| compound | space group | functional | result |
|---|---|---|---|
| Ba2 F1 Ni1 O3 | P4/nmm | PBE+U | lattice constant a 3.957 Å; lattice parameter c 14.23 Å |
| Al4 Ga1 In1 P6 | C222 | GLLB-SC | theoretical lowest direct bandgap 2.755 eV |